tetragonal HgNa<sub>2</sub>S<sub>2</sub> in No. 139 | BEEF-vdW | lowest optical-branch frequency at the BZ center (negative for an imaginary mode): -96.57 cm⁻¹